Relaxed structures from a DFT study of an N vacancy near the interface of Al2O3 on Al0.25Ga0.75N(0001)

They can include metastable forms and reference structures, such as a clean host or a free molecule. Learned potentials proposed many of the starting structures, and made any amorphous part.

A periodic cell (Al142Ga112H8N149O158, charge +2, net moment 1 μB), relaxed in HSE06:
569
Lattice="11.037 11.47 0 -11.92 11.47 0 -0.3357 -0.4538 23.5157" pbc="T T T"
N -8.441 12.365 0.013
N 3.044 12.358 0.017
N 5.126 14.654 0.043
N 2.532 4.006 0.123
N -0.534 4.798 0.117
N -3.643 5.499 0.07
N 0.796 10.093 0.064
N -3.21 13.886 0.15
N -6.351 14.663 0.068
N 2.075 15.468 0.105
N -1.003 16.27 0.097
N 0.351 21.574 0.063
N 0.349 1.691 0.204
N 4.71 6.294 0.231
N -4.567 8.599 0.185
N 6.924 8.596 0.201
N -7.544 9.335 0.247
N -0.1 13.161 0.201
N 8.276 13.873 0.157
N 4.258 17.764 0.201
N 1.724 7.083 0.279
N -1.447 7.849 0.323
N 3.946 9.331 0.257
N -2.367 10.927 0.317
N 9.106 10.923 0.334
N -5.394 11.642 0.318
N 6.09 11.643 0.316
N 1.279 18.556 0.277
N -1.89 19.324 0.334
Al -6.773 12.911 0.737
Al 4.722 12.939 0.731
Ga 1.737 13.65 0.722
Ga -9.751 13.655 0.731
Ga 6.898 15.196 0.689
Ga -1.013 3.015 0.756
Ga 4.298 4.465 0.8
Ga 1.208 5.257 0.808
Ga -1.917 6.005 0.808
Ga -4.949 6.766 0.778
Ga -8.917 10.63 0.759
Ga 2.555 10.632 0.761
Ga -0.527 11.338 0.806
Ga -1.442 14.472 0.768
Ga -4.635 15.005 0.796
Ga 3.872 15.939 0.762
Ga 0.799 16.724 0.798
Al 3.043 19.048 0.845
Ga -0.971 22.826 0.815
Ga 6.388 6.914 0.914
Al 3.448 7.594 0.858
Ga 0.34 8.357 0.855
Ga -2.822 9.091 0.895
Ga 8.667 9.12 0.928
Al -5.825 9.833 0.86
Al 5.645 9.872 0.87
Al -3.641 12.162 0.883
Al 7.835 12.201 0.887
Ga -2.163 17.536 0.922
Ga -0.065 19.852 0.859
N -0.972 2.975 2.708
N 4.304 4.497 2.746
N -4.967 6.803 2.732
N 3.388 7.565 2.74
N -5.829 9.896 2.744
N -8.936 10.674 2.718
N 2.543 10.672 2.721
N -0.539 11.375 2.747
N -6.758 12.871 2.676
N 4.721 12.868 2.673
N -9.775 13.644 2.703
N 1.703 13.643 2.696
N -1.413 14.446 2.709
N -4.529 15.202 2.712
N 6.946 15.201 2.687
N 3.862 15.965 2.721
N 0.783 16.776 2.748
N 2.945 19.035 2.73
N 1.231 5.307 2.759
N -1.876 6.019 2.762
N 6.506 6.813 2.795
N 0.383 8.312 2.793
N -2.764 9.096 2.811
N 8.717 9.097 2.832
N 5.654 9.896 2.751
N 10.94 11.376 2.754
N -3.687 12.162 2.756
N 7.791 12.157 2.763
N -2.307 17.493 2.806
N -0.059 19.783 2.793
Ga -7.619 9.369 3.349
Al -5.427 11.652 3.343
Al 6.052 11.666 3.347
Al -8.491 12.403 3.344
Al 2.994 12.405 3.339
Ga 5.188 14.67 3.321
Ga 2.105 15.446 3.346
Ga 0.354 1.706 3.361
Ga 2.526 3.978 3.358
Ga -0.542 4.753 3.385
Ga -3.657 5.508 3.358
Ga 4.711 6.284 3.398
Al 1.664 7.049 3.383
Ga -1.422 7.809 3.385
Ga -4.535 8.58 3.405
Ga 6.95 8.618 3.45
Ga 3.855 9.376 3.36
Ga 0.8 10.118 3.401
Ga -2.32 10.886 3.396
Ga 9.157 10.91 3.408
Ga -0.075 13.162 3.359
Ga -3.175 13.931 3.382
Ga 8.283 13.955 3.358
Ga -6.316 14.661 3.354
Ga -0.956 16.201 3.416
Ga -4.096 16.981 3.385
Ga 4.304 17.757 3.351
Al 1.236 18.519 3.378
Ga -1.849 19.312 3.425
Ga 0.363 21.598 3.405
N -5.403 11.652 5.239
N 6.075 11.652 5.244
N 0.307 1.725 5.314
N -2.702 2.479 5.314
N 2.537 3.979 5.303
N -0.557 4.71 5.341
N -3.673 5.547 5.309
N -6.69 6.317 5.306
N 4.786 6.318 5.331
N 1.659 7.038 5.277
N -1.449 7.841 5.332
N -7.645 9.39 5.296
N 3.835 9.39 5.303
N -10.658 10.13 5.344
N 0.82 10.13 5.343
N -2.311 10.842 5.343
N -8.52 12.371 5.256
N 2.958 12.37 5.253
N -0.134 13.194 5.311
N -3.141 13.949 5.321
N -6.28 14.688 5.291
N 5.197 14.687 5.276
N 2.096 15.45 5.294
N -4.113 17.018 5.318
N 1.217 18.507 5.272
N -4.495 8.565 5.353
N 6.984 8.57 5.377
N 9.168 10.843 5.352
N -0.995 16.178 5.353
N -1.889 19.314 5.353
Ga -4.069 3.737 5.919
Ga 4.307 4.507 5.909
Ga -1.881 6.029 5.924
Al -4.953 6.807 5.909
Al 6.524 6.812 5.927
Ga -8.051 7.583 5.916
Ga 3.415 7.591 5.932
Ga 0.34 8.33 5.942
Al -2.749 9.086 5.933
Ga -5.851 9.867 5.914
Ga 5.621 9.88 5.931
Al -8.931 10.633 5.927
Al 2.544 10.637 5.929
Ga -3.639 12.145 5.933
Ga 7.838 12.158 5.933
Ga -6.75 12.894 5.909
Ga 4.728 12.905 5.904
Ga 1.653 13.664 5.948
Ga -4.509 15.204 5.932
Ga 3.876 15.979 5.891
Ga -2.316 17.5 5.939
Ga -0.089 19.803 5.95
Ga -0.093 -0.075 5.97
Ga 2.089 2.194 5.952
Al -0.981 2.962 5.95
Ga 1.213 5.257 5.958
Al 8.732 9.097 5.954
Ga -0.535 11.389 5.966
Al -1.415 14.425 5.959
Ga 0.786 16.727 5.961
N 4.267 4.498 7.839
N -4.947 6.808 7.795
N 6.532 6.81 7.805
N -2.727 9.102 7.827
N 8.752 9.104 7.839
N -8.913 10.608 7.823
N 2.565 10.61 7.827
N 3.828 15.967 7.829
N -0.059 -0.048 7.922
N 2.056 2.23 7.924
N -0.982 2.908 7.859
N -4.043 3.703 7.869
N 1.248 5.229 7.929
N -1.863 6.014 7.864
N -8.046 7.624 7.865
N 3.429 7.626 7.876
N 0.346 8.318 7.887
N -5.894 9.878 7.858
N 5.582 9.88 7.87
N -0.5 11.42 7.919
N -3.636 12.177 7.884
N 7.841 12.179 7.887
N -6.761 12.916 7.853
N 4.717 12.918 7.853
N 1.617 13.699 7.92
N -1.419 14.376 7.86
N -4.483 15.173 7.872
N 0.811 16.699 7.927
N -2.302 17.485 7.869
N -0.092 19.788 7.889
Ga -6.72 6.299 8.415
Ga 4.755 6.303 8.421
Ga -4.518 8.618 8.438
Ga 6.959 8.623 8.449
Ga -6.296 14.706 8.44
Ga 5.185 14.708 8.442
Al 0.326 1.693 8.544
Al -2.732 2.454 8.463
Al 2.567 3.972 8.484
Ga -0.575 4.721 8.509
Ga -3.639 5.525 8.469
Ga 1.674 7.055 8.514
Ga -1.423 7.795 8.507
Al -7.622 9.379 8.467
Al 3.853 9.383 8.477
Ga -10.67 10.099 8.54
Ga 0.808 10.096 8.54
Ga -2.283 10.886 8.504
Ga 9.194 10.894 8.508
Ga -5.419 11.66 8.502
Ga 6.058 11.668 8.509
Ga -8.528 12.392 8.507
Ga 2.955 12.394 8.513
Al -0.108 13.158 8.545
Al -3.169 13.919 8.46
Al 2.134 15.44 8.479
Ga -1.01 16.19 8.508
Ga -4.08 16.997 8.473
Ga 1.241 18.526 8.51
Ga -1.86 19.268 8.511
N -2.702 2.473 10.345
N -6.708 6.277 10.333
N 4.769 6.281 10.336
N -3.138 13.943 10.336
N 2.651 3.981 10.392
N -3.666 5.537 10.417
N -4.538 8.697 10.37
N 6.939 8.7 10.378
N -7.623 9.414 10.363
N 3.854 9.416 10.37
N -2.262 10.885 10.45
N -6.316 14.74 10.37
N 5.165 14.74 10.377
N 2.215 15.448 10.386
N -4.108 17.01 10.415
N 0.301 1.683 10.492
N -0.603 4.7 10.478
N 1.693 7.028 10.485
N -1.416 7.761 10.453
N -10.628 10.046 10.501
N 0.852 10.044 10.504
N 9.216 10.888 10.451
N -5.453 11.674 10.461
N 6.022 11.678 10.467
N -8.553 12.361 10.472
N 2.93 12.362 10.48
N -0.132 13.15 10.491
N -1.039 16.171 10.474
N 1.256 18.5 10.479
N -1.855 19.234 10.452
Ga -4.073 3.717 10.923
Ga 1.233 5.199 10.896
Ga -4.513 15.187 10.903
Ga 0.801 16.67 10.884
Al -1.022 2.934 11.044
Al 4.383 4.562 10.98
Ga -4.973 6.865 10.957
Ga 6.504 6.867 10.96
Ga -7.979 7.597 10.971
Ga 3.494 7.6 10.972
Ga -2.73 9.107 11.001
Ga 8.749 9.111 11
Al -5.882 9.904 10.983
Al 5.594 9.911 10.991
Ga -6.795 12.979 11.011
Ga 4.685 12.984 11.03
Al -1.455 14.402 11.032
Al 3.945 16.03 10.987
Ga 2.082 2.228 11.056
Ga 0.34 8.256 11.147
Al -8.924 10.601 11.104
Al 2.554 10.603 11.113
Ga -3.634 12.163 11.05
Ga 7.842 12.163 11.063
Ga 1.648 13.7 11.065
Ga -0.097 19.727 11.142
Ga -1.94 6.012 11.172
Ga -11.978 11.289 11.184
Ga -0.498 11.286 11.186
Ga -2.377 17.483 11.161
H -3.588 12.216 12.591
H 7.882 12.191 12.602
O 1.155 4.984 12.727
O -4.872 7.342 12.722
O 6.604 7.347 12.724
O -6.14 9.895 12.722
O 5.334 9.91 12.731
O -4.582 14.827 12.727
O -7.175 16.232 12.744
O 0.74 16.456 12.711
O -7.596 7.472 12.773
O 3.88 7.48 12.774
O -2.405 8.958 12.823
O -7.181 13.475 12.825
O 6.899 14.837 12.756
O 4.299 16.222 12.754
O -2.844 20.433 12.82
O -1.07 2.977 12.872
O -8.884 10.787 12.9
O 2.594 10.788 12.909
O 4.306 13.482 12.852
O -1.5 14.437 12.856
O 1.869 2.411 12.98
O -2.469 6.112 13.009
O 0.239 7.873 13.049
O -0.237 10.724 12.994
O 1.445 13.893 12.988
O -2.907 17.59 12.992
O -0.195 19.343 13.042
O -0.679 22.198 12.991
Al -3.756 19.119 13.547
Al -3.315 7.645 13.555
Al -6.23 14.838 13.591
Al 5.256 14.847 13.631
Al 0.517 3.549 13.664
Al -6.148 8.283 13.69
Al 5.325 8.296 13.688
Al -3.155 14.293 13.712
Al 0.084 15.029 13.655
Al -2.717 2.85 13.756
Al 3.999 6.04 13.792
Al 0.839 6.37 13.786
Al -7.31 10.718 13.82
Al 4.169 10.74 13.837
Al 3.561 17.502 13.796
Al 0.415 17.841 13.769
Al -0.897 9.188 13.943
Al -1.338 20.661 13.938
Al -8.595 13.601 13.952
Al 2.892 13.622 13.985
Al -10.336 11.15 14.186
Al 1.15 11.141 14.189
O -0.361 5.374 14.616
O -3.212 12.742 14.624
O 8.26 12.75 14.634
O -0.785 16.812 14.573
O 2.416 6.167 14.654
O 6.976 8.563 14.748
O 1.978 17.635 14.651
Al -2.144 5.707 14.794
O -4.506 8.554 14.753
O -6.371 11.854 14.801
O 5.117 11.864 14.827
O -7.792 14.977 14.801
Al -2.565 17.168 14.759
O -6.368 6.773 14.916
O 5.11 6.778 14.913
O -7.232 9.296 14.86
O 4.25 9.305 14.865
O 3.716 14.987 14.852
O -1.886 7.602 14.994
O -8.815 12.145 14.987
O 2.676 12.146 14.998
O -5.23 14.354 15.041
O -2.9 15.422 14.997
O -2.304 19.07 14.97
O 0.449 0.795 15.076
O -2.444 3.957 15.058
O 0.761 9.64 15.129
O -1.988 10.187 15.117
O 9.49 10.191 15.118
O 0.018 12.259 15.072
O 6.26 14.378 15.092
O 0.317 21.114 15.119
Al -1.735 11.906 15.255
Al 9.734 11.914 15.266
O 0.839 3.354 15.402
Al -4.868 12.539 15.414
Al 6.614 12.555 15.443
O 0.412 14.809 15.395
O -3.949 5.849 15.542
O -4.378 17.326 15.518
Al -3.461 9.534 15.832
Al 8.013 9.546 15.83
Al -4.963 7.235 16.007
Al 6.522 7.238 15.989
Al -4.413 15.593 16.101
Al -3.97 4.137 16.187
Al -0.12 4.746 16.336
Al -7.398 12.208 16.331
Al -0.524 16.196 16.298
Al 2.358 6.345 16.422
O -4.205 11.001 16.394
O 7.285 11.008 16.414
Al 4.084 12.216 16.359
Al 1.929 17.81 16.419
Al -7.442 9.021 16.547
Al -7.615 15.311 16.519
Al 0.548 1.935 16.552
Al 4.039 9.023 16.55
Al 0.121 13.387 16.556
Al 3.917 15.317 16.593
O -8.958 8.093 16.738
O 2.526 8.093 16.746
O -1.158 1.28 16.792
O -1.727 5.696 16.838
Al 0.996 9.105 16.779
O -1.592 12.735 16.784
O -2.142 17.154 16.754
Al 0.562 20.575 16.762
O 0.754 6.127 16.904
Al -1.833 7.476 16.909
O 0.315 17.592 16.873
Al -2.262 18.944 16.866
O -3.489 8.178 16.986
O -5.768 12.798 17.015
O 5.717 12.795 17.048
O -3.916 19.643 16.968
O -8.104 13.725 17.111
O 3.376 13.724 17.145
O -6.02 15.868 17.102
O -6.168 7.942 17.225
O 5.328 7.947 17.223
O 5.491 15.881 17.238
O 3.272 5.097 17.287
O -0.665 8.773 17.311
O 3.965 10.649 17.307
O -7.532 10.653 17.293
O 2.829 16.57 17.3
O -1.101 20.236 17.292
O -0.65 14.883 17.547
O -0.2 3.411 17.562
O -3.424 15.158 17.6
O -2.984 3.702 17.675
Al -4.762 11.745 17.91
Al 6.729 11.743 17.936
Al -2.315 13.838 17.929
Al -1.866 2.384 17.957
O -10.394 12.812 18.01
O 1.059 12.807 18.026
O -9.923 9.803 18.363
O 1.575 9.801 18.372
Al -2.787 16.704 18.423
Al -2.402 5.248 18.564
O -3.445 12.57 18.637
O 8.05 12.565 18.656
Al -8.731 13.677 18.751
Al 2.826 13.701 18.824
O -2.201 18.527 18.819
O -1.752 7.127 18.88
Al -6.42 7.583 18.944
Al 5.079 7.586 18.937
Al -6.089 16.014 18.858
Al -1.62 20.712 18.943
Al -1.203 9.2 18.984
O -5.584 10.705 19.08
O 5.917 10.674 19.095
Al -10.395 11.383 19.106
Al 1.078 11.378 19.11
Al 5.443 16.017 19.054
O 2.105 3.592 19.228
Al 2.935 5.213 19.241
O -2.799 10.024 19.234
O 8.698 9.999 19.238
Al -7.401 10.565 19.203
Al 4.089 10.564 19.213
O -0.638 10.921 19.197
O 1.656 15.056 19.243
Al 2.478 16.688 19.242
O -1.074 22.414 19.175
Al 0.268 3.375 19.344
O 4.67 5.914 19.281
O -7.749 8.728 19.271
O 3.755 8.721 19.288
Al -0.171 14.811 19.325
O 4.198 17.391 19.312
O 1.699 6.553 19.387
O -4.443 16.621 19.354
O 1.222 18.028 19.36
O -0.926 2.07 19.496
O -0.841 4.846 19.511
Al 1.949 8.361 19.533
O -8.529 12 19.472
O 2.961 11.989 19.478
O -1.4 13.54 19.483
O -7.119 14.707 19.512
O 4.338 14.666 19.539
O -1.313 16.286 19.511
Al 1.489 19.831 19.52
O -3.956 5.121 19.581
Al -2.089 11.855 19.557
Al 9.403 11.872 19.577
Al -0.183 6.575 19.698
Al -4.381 9.604 19.723
Al 7.122 9.574 19.729
Al -0.641 18.039 19.669
O -4.999 8.017 19.813
O 6.511 7.972 19.831
O -0.352 19.896 19.945
O 0.125 8.427 19.962
O -10.343 11.123 21.02
O 1.142 11.12 21.024
Al -4.333 16.531 21.1
O 0.554 3.543 21.226
O 3.109 5.011 21.183
O -7.507 10.529 21.188
O 3.988 10.528 21.199
O -5.231 13.476 21.206
O 6.26 13.465 21.232
O 0.071 14.991 21.225
O 2.584 16.515 21.176
O -9.452 8.583 21.341
O -2.657 12.013 21.294
O 8.835 11.987 21.299
Al -6.707 14.347 21.345
O 2.047 8.584 21.355
O -8.488 13.678 21.436
O 2.952 13.671 21.429
Al 4.774 14.327 21.419
O 5.34 16.148 21.427
O -1.135 17.758 21.442
O -2.554 3.766 21.482
Al -3.9 5.046 21.515
O -0.667 6.291 21.464
O 7.249 9.621 21.508
O -4.26 9.68 21.496
Al -8.737 11.847 21.54
Al 2.74 11.843 21.544
O -3.081 15.306 21.492
O -6.026 16.179 21.533
O -3.474 6.845 21.609
O 4.823 7.547 21.623
O -6.671 7.558 21.602
O -1.464 9.198 21.62
Al 0.469 9.515 21.625
O -1.915 20.638 21.65
Al 0.023 20.986 21.627
Al -0.895 4.469 21.712
Al 1.781 15.023 21.727
Al -1.359 15.949 21.665
O -3.943 18.187 21.687
Al 2.248 3.553 21.751
Al -4.868 7.993 21.753
Al 6.608 7.961 21.764
Al -3.626 13.508 21.761
Al 7.877 13.511 21.777
Al 4.015 17.282 21.845
Al 4.502 5.807 21.875
Al -7.824 8.919 21.891
Al 3.664 8.925 21.901
Al -1.862 7.459 22.011
Al -2.743 10.393 22.01
Al 8.742 10.385 22.03
Al -2.313 18.91 22.02
H 0.007 1.216 22.7
H -0.44 12.687 22.697
H 1.35 6.658 22.776
H -5.705 11.16 22.809
H 5.775 11.179 22.807
H 0.925 18.131 22.773
